First-principles data

Calculations on Y$_{2}$Ga$_{3}$Si [Pmm2] with DFT-r2SCAN yield a color coordinate L* of 80, a redness (a*) of 0.00, a CIELAB b* (+ yellow, − blue) of 7 and a colour coordinate C* (CIELAB) of 7.
Calculations on La4MnSi3O13 [P63] with r²SCAN+U yield a formation energy per atom of -3.49 eV/atom.
Calculations on La$_{2}$MgRh$_{2}$ [P4/mbm] with DFT-r2SCAN yield a Mg NQCC (absolute value) of 7.88 MHz, a highest Mg NQR frequency of 2.36 MHz, a Rh-site V$_{zz}$ of 6.55 ×10²¹ V/m² and an asymmetry parameter of the electric field gradient at Rh of 0.81.
Calculations on Ca$_{2}$Ni$_{12}$As$_{7}$ [P-6] with DFT-r2SCAN (remark: metallic, and in good metals electrons carry most of the heat) yield a PBEsol Wiedemann-Franz electronic thermal conductivity κ$_{el}$ at 300 K of 8.4 W/mK, a Pugh's ratio B/G of 3.19, a longitudinal speed of sound of 5.17 km/s, a sound velocity v$_{T}$ (shear mode) of 2.43 km/s, an average sound velocity of 2.74 km/s, a Debye temperature of 341 K and a κ$_{L}$,min of 0.98 W/mK.
With r²SCAN+rVV10, we obtain for Cs$_{2}$NaZrBr$_{6}$ [Fm-3m] an atomic volume of 33.9 Å^3/atom.
Calculations on Fr2Cd2S3 [C2/m] with r²SCAN+rVV10 yield a minimum cadmium–sulfur bond distance d$_{min}$ of 2.47 Å and a minimum francium–sulfur bond distance d$_{min}$ of 3.43 Å.
With DFT-r2SCAN, we obtain for La$_{2}$RuAl$_{3}$ [P6$_{3}$/mmc] an imaginary part of the interband dielectric function at 0.5 eV of 22, an imaginary part of the interband dielectric function at 0.75 eV of 41, an imaginary part of the interband dielectric function at 1 eV of 41, an imaginary part of the interband dielectric function at 1.25 eV of 29, an imaginary part of the interband dielectric function at 1.5 eV of 34 and an imaginary part of the interband dielectric function at 2 eV of 26.
With DFT-r2SCAN, we obtain for RbSn [I4$_{1}$/acd] an electron eff. mass (ab plane) of 0.45 m0 and an effective electron mass in the c direction of 0.76 m0.
With r²SCAN+rVV10 shifted to the HSE06 gap, we obtain for C$_{6}$H$_{16}$Br$_{4}$N$_{2}$Pb [P2$_{1}$/c] a refractive index n for 589 nm light polarised nearly normal to the b–c plane of 1.85, a refractive index at 589 nm for light polarized along b of 1.88 and a 589 nm refractive index for polarization 3° off the c-axis of 1.91.
Calculations on SrPd$_{3}$Si$_{2}$ [P6/mmm] with DFT-r2SCAN yield a C$_{abs}$/V of a small sphere in water (400–700 nm) of 24 μm²/μm³ and a C$_{abs}$/V of a small sphere in water (700–1350 nm) of 8.4 μm²/μm³.
With DFT-r2SCAN, we obtain for Ag$_{3}$GeP$_{7}$ [P2$_{1}$/m] an atomic volume of 19.2 Å^3/atom.
With r²SCAN+rVV10, we obtain for K$_{5}$BiCl$_{8}$ [I-4] a K 3p orbital occupancy per atom of 6.0, a normalized first moment of the occupied K 3p projected density of states about the VBM of -11.26 eV, a Bi 6s orbital occupancy per atom of 2.0, a normalized first moment of the occupied Bi 6s projected density of states about the VBM of -8.96 eV, a Bi 6p orbital occupancy per atom of 1.8 and a Cl 3p orbital occupancy per atom of 5.7.
With r²SCAN+rVV10 shifted to the HSE06 gap, we obtain for K$_{2}$AuP [Cmcm] a n$_{∞}$ of 2.61, an ε$_{inf}$ of 6.83, an optical constant n at 589 nm of 3.29, a long-wavelength Δn of 0.641, a birefringence (λ = 589 nm) of 1.217 and a direct absorption onset at α = 1 μm⁻¹ of 2.04 eV.
With DFT-r2SCAN, we obtain for MgNb$_{3}$Se$_{6}$ [P6$_{3}$22] a spectral width of the hyperbolic regime of 0.06 eV and an average interband contribution to Im(ε) in the 800–2500 nm range of 0.11.
Calculations on RbLiFe$_{2}$I$_{8}$ [P-3] with DFT-HSE06 yield a calculated smallest direct gap of 2.25 eV and a bandgap calculated with spin–orbit coupling (SOC) of 2.06 eV.
With DFT-HSE06, we obtain for Sr$_{2}$CuMnO$_{3}$S [P4/nmm] an average electron effective mass of 0.42 m0.
Calculations on Pd$_{5}$CdSe [P4/mmm] with DFT-r2SCAN yield an unscreened Drude plasma frequency ħω_p of 3.16 eV, a lowest bare plasma energy over all polarisations of 3.02 eV, a Q$_{LSP}$ (−ε′/ε″) at 633 nm of 0.39, an absorptance averaged over the solar spectrum in the opaque limit of 36 %, a T$_{vis}$ of a 10 nm film of 24 % and a spectral width of the hyperbolic regime of 0.00 eV.
With r²SCAN+rVV10 shifted to the HSE06 gap, we obtain for CsCdCmSe$_{3}$ [Cmcm] a refractive index along the a axis at 589 nm of 2.55, a refractive index at 589 nm for light polarized along b of 2.39 and a refractive index n$_{c}$ at 589 nm of 2.56.
Calculations on Y2Rh3Ir [R-3m] with DFT-r2SCAN yield an unscreened plasma frequency of 3.36 eV, a Fermi velocity v$_{F}$ (rms) of 4.05 ×10⁵ m/s, a ρλ of 18.3 ×10⁻¹⁶ Ω m², a minimum plasma energy ħω_p of 3.32 eV, a maximum Drude plasma frequency of 3.44 eV and a product of bulk resistivity and mean free path (ρ$_{0λ}$) along the optimal axis of 17.4 ×10⁻¹⁶ Ω m².
With r²SCAN shifted to the HSE06 gap, we obtain for K$_{3}$MoO$_{3}$(PO$_{4}$) [C2/m] a direct absorption onset at α = 1 μm⁻¹ of 5.01 eV, a calculated energy difference ΔE (absorption onset minus band gap) of 0.11 eV, a direct absorption onset at α = 10 μm⁻¹ of 5.40 eV, an α at 589 nm (direct transitions only) of 0.00 per μm and an ideal PCE at 0.5 μm absorber thickness (direct transitions only) of 0.0 %.
Calculations on Rb4K2In2O5 [C2/m] with DFT-r2SCAN yield a K-site V$_{zz}$ of 2.30 ×10²¹ V/m², an asymmetry parameter of the electric field gradient at K of 0.62, a K NQCC (absolute value) of 3.36 MHz, a highest K NQR frequency of 1.78 MHz, an In-site V$_{zz}$ of 10.8 ×10²¹ V/m² and an asymmetry parameter of the electric field gradient at In of 0.42.
With r²SCAN+rVV10, we obtain for La$_{6}$Pt$_{2}$Se$_{3}$S [C2/m] an average QTAIM atomic volume of La of 22.7 Å^3, an average QTAIM atomic volume of Pt of 34.3 Å^3, an average QTAIM atomic volume of Se of 33.2 Å^3 and an average QTAIM atomic volume of S of 29.2 Å^3.
With DFT-r2SCAN, we obtain for Mg$_{8}$RuGa$_{2}$ [C2/m] a C11 of 92.6 GPa, a C12 of 18.4 GPa, a C13 of 27.8 GPa, a C22 of 109 GPa, a C23 of 35.6 GPa and a C33 of 98.8 GPa.
Calculations on RbAg2OsBr8 [P-1] with r²SCAN+rVV10 yield a magnetization M of 0.00 μB/atom.